Crystal & Space group & Case & Method & Remark & Result \\
\hline
Cu2Al2S3Se & C2 & Pb substituting for Al, 1 in 8 & r2SCAN+SOC & - & substitutional energy 3.2 eV \\
AgAl$_{5}$Ga & P4/mmm, No. 123 & neutral Al self-interstitial ($\mathrm{Al_{i}}$), supercell of 28 atoms & PBEsol & - & density of electronic states g(E) within roughly 0.4 eV on either side of the Fermi level 0.362 states/eV per atom \\
MoTa$_{2}$Ti$_{6}$(0001) slab & P$\bar{3}$, No. 147 & d$_{slab}$ = 5.6 Å & HSE06 & doubtful: it includes the strain energy of another functional's geometry & surface energy σ 2.5 J/m2 \\
Sc12TiAl3 & P4/mmm & neutral Al vacancy (site 1 of 2), 32-atom cell & r2SCAN & - & avg. 1NN radial relaxation around the defect (+ outward, − inward) 0.056 Å; greatest distance moved by any host atom 0.086 Å \\